Crystal; Symmetry; Method; Result
LaRh2B; P6222; r2SCAN; "nearest-neighbour bond length d(Rh–B) 2.13 angstrom; nearest-neighbour bond length d(La–Rh) 2.98 angstrom"
NiMo4Hf9; P63/mmc, No. 194; r2SCAN; "nearest-neighbour bond length d(Hf–Ni) 2.57 angstrom; smallest molybdenum–molybdenum separation d_min 2.69 angstrom; nearest-neighbour bond length d(Hf–Mo) 2.90 angstrom"
SnPbCd2Cs4; Amm2, No. 38; r2SCAN; "nearest-neighbour bond length d(Cd–Sn) 2.78 angstrom; nearest-neighbour bond length d(Cd–Pb) 2.84 angstrom; smallest cesium–cesium separation d_min 4.05 angstrom"
In2Mg2SeS4; P-3m1, No. 164; r2SCAN+rVV10; "nearest-neighbour bond length d(In–S) 2.38 angstrom; nearest-neighbour bond length d(Mg–S) 2.57 angstrom; nearest-neighbour bond length d(Mg–Se) 2.75 angstrom"
Mn2ScBC; Cmcm, No. 63; r2SCAN; "nearest-neighbour bond length d(Mn–C) 1.82 angstrom; nearest-neighbour bond length d(Mn–B) 2.14 angstrom; nearest-neighbour bond length d(Sc–C) 2.36 angstrom"
RbRu(NH3)6(ClO4)2Cl2; R-3; r2SCAN+rVV10; "nearest-neighbour bond length d(N–H) 1.02 angstrom; nearest-neighbour bond length d(O–Cl) 1.45 angstrom; nearest-neighbour bond length d(Ru–N) 2.11 angstrom; nearest-neighbour bond length d(H–Cl) 2.35 angstrom; nearest-neighbour bond length d(Rb–O) 2.90 angstrom"
VMn2Br6; C2/m, No. 12; r2SCAN+U+rVV10; "nearest-neighbour bond length d(V–Br) 2.65 angstrom; nearest-neighbour bond length d(Mn–Br) 2.69 angstrom"
YCo3; R-3m; r2SCAN; "smallest cobalt–cobalt separation d_min 2.34 angstrom; nearest-neighbour bond length d(Y–Co) 2.75 angstrom"
Ir3Co3V2; Pmmm, No. 47; r2SCAN; "smallest cobalt–cobalt separation d_min 2.58 angstrom; nearest-neighbour bond length d(V–Co) 2.58 angstrom; nearest-neighbour bond length d(V–Ir) 2.58 angstrom; nearest-neighbour bond length d(Co–Ir) 2.59 angstrom"
ZnPtRhNi; I-4m2, No. 119; r2SCAN; "nearest-neighbour bond length d(Ni–Pt) 2.61 angstrom; nearest-neighbour bond length d(Ni–Rh) 2.61 angstrom; nearest-neighbour bond length d(Rh–Zn) 2.61 angstrom"
DyAl2 (dysprosium dialuminide); Fd-3m, No. 227; r2SCAN; "smallest aluminum–aluminum separation d_min 2.77 angstrom; nearest-neighbour bond length d(Dy–Al) 3.25 angstrom"
Y2InGa3; Fmmm; r2SCAN; "smallest gallium–gallium separation d_min 2.40 angstrom; nearest-neighbour bond length d(In–Ga) 2.56 angstrom; nearest-neighbour bond length d(Y–Ga) 3.17 angstrom; nearest-neighbour bond length d(Y–In) 3.25 angstrom"
In2Au3MgY3; Amm2, No. 38; r2SCAN; "nearest-neighbour bond length d(Mg–Au) 2.71 angstrom; nearest-neighbour bond length d(Au–In) 2.84 angstrom; nearest-neighbour bond length d(Y–Au) 3.04 angstrom"
Al2ZnAu4Cu; R-3m, No. 166; r2SCAN; "nearest-neighbour bond length d(Au–Al) 2.67 angstrom; nearest-neighbour bond length d(Au–Zn) 2.71 angstrom; nearest-neighbour bond length d(Cu–Au) 2.72 angstrom"
BeBa2N2; I4/mmm, No. 139; r2SCAN; "nearest-neighbour bond length d(Be–N) 1.54 angstrom; nearest-neighbour bond length d(Ba–N) 2.70 angstrom"
Cu2Ba3O4F2; I4/mmm, No. 139; r2SCAN+U; "nearest-neighbour bond length d(Cu–O) 1.98 angstrom; nearest-neighbour bond length d(Cu–F) 2.60 angstrom; nearest-neighbour bond length d(Ba–O) 2.70 angstrom"
BiCaBa; I4/mmm, No. 139; r2SCAN+rVV10; "nearest-neighbour bond length d(Ca–Bi) 3.42 angstrom; nearest-neighbour bond length d(Ba–Bi) 3.67 angstrom"
Al20Cr2Y; Fd-3m, No. 227; r2SCAN; "nearest-neighbour bond length d(Cr–Al) 2.54 angstrom; smallest aluminum–aluminum separation d_min 2.69 angstrom; nearest-neighbour bond length d(Y–Al) 3.11 angstrom"
Tm3HoTl4S8; R-3m, No. 166; r2SCAN+rVV10; "nearest-neighbour bond length d(Tm–S) 2.70 angstrom; nearest-neighbour bond length d(Ho–S) 2.72 angstrom; nearest-neighbour bond length d(Tl–S) 3.19 angstrom"
AgCu2Ba; R-3m, No. 166; r2SCAN; "nearest-neighbour bond length d(Cu–Ag) 2.60 angstrom; nearest-neighbour bond length d(Ba–Cu) 3.09 angstrom"
Mg4ScY3; P4/mmm, No. 123; r2SCAN; "nearest-neighbour bond length d(Sc–Mg) 3.15 angstrom; nearest-neighbour bond length d(Y–Mg) 3.29 angstrom"
GaZn3Mg3; C2/m, No. 12; r2SCAN; "smallest zinc–zinc separation d_min 2.54 angstrom; nearest-neighbour bond length d(Zn–Ga) 2.57 angstrom; nearest-neighbour bond length d(Mg–Ga) 2.77 angstrom; nearest-neighbour bond length d(Mg–Zn) 2.77 angstrom"
PaLaN2Te; I4mm, No. 107; r2SCAN; "nearest-neighbour bond length d(Pa–N) 2.21 angstrom; nearest-neighbour bond length d(La–N) 2.44 angstrom; nearest-neighbour bond length d(Pa–Te) 3.54 angstrom"
ZrGd3O; Pm-3m, No. 221; r2SCAN; "nearest-neighbour bond length d(Gd–O) 2.45 angstrom; nearest-neighbour bond length d(Gd–Zr) 3.47 angstrom"